## Ca2BeN2 (space group I4/mmm), partner: Ag(111), face: (0 0 1)
r²SCAN results
r2SCAN work of adhesion to Ag(111): 0.55 J m⁻²
wetting ratio with the silver (111) surface calculated using the r²SCAN meta-GGA: 0.30
interfacial energy with Ag(111) (r2SCAN): 1.31 J m⁻²